| formula | symmetry | system | method | remark | result |
|---|---|---|---|---|---|
| AgCd2GaSe4 | I-42m | - | r²SCAN | signs depend on the cell's orientation | second harmonic generation (SHG) coefficient d14 -34.2 pm/V |
| YAg3Se3 | R-3, no. 148 | n-type carriers | HSE06+SOC | - | S (900 K, doping 1e+18 cm⁻³) -421 μV K⁻¹; S (900 K, doping 1e+19 cm⁻³) -231 μV K⁻¹; S (900 K, doping 1e+20 cm⁻³) -87 μV K⁻¹ |
| FeSeS | P21/c, no. 14 | - | r²SCAN | - | centroid of the Fe-projected phonon DOS 274 cm^-1; centroid of the Se-projected phonon DOS 205 cm^-1; centroid of the S-projected phonon DOS 326 cm^-1 |
| BaGeB2Se6 | P1, no. 1 | 300 K | r²SCAN | - | size of cubic forces relative to harmonic forces in per cent for classical thermal motion 16; percentage share of four-phonon interactions in the scattering of heat-conducting phonons 6; 100 × κC/(κP + κC) 4 |
| Ba(O2)3 | C2/c | - | r²SCAN | - | pressure dependence ∂νi/∂P of the highest-frequency vibration -4.5 cm-1/GPa; mode Grüneisen parameter of the highest-frequency phonon -0.08; incompressibility 24 GPa |
| ordered CdTe0.5S0.5 | I-42d, no. 122 | - | r2SCAN+rVV10 and r2SCAN | - | electron Fröhlich coupling constant 0.396; polaron binding energy E_pol (electron) 11 meV; e⁻ polaron eff. mass 0.12 mₑ; αh 0.834; hole-polaron binding energy Eb 23 meV; ⟨ħω_LO⟩ 28 meV |
| AgCu2NbSe4 | P-42m | electrons | HSE06+SOC | - | S (900 K, doping 1e+18 cm⁻³) -698 μV K⁻¹; S (900 K, doping 1e+19 cm⁻³) -501 μV K⁻¹; S (900 K, doping 1e+20 cm⁻³) -308 μV K⁻¹; S (900 K, doping 1e+21 cm⁻³) -140 μV K⁻¹ |
| Ti2GeO6 | Ibam, no. 72 | - | HSE | - | ε∞ 2.96; optical index n 1.72; Δn 0.028; reflectivity below the band gap 0.070; electronic polarizability 14.6 Å³ per formula unit |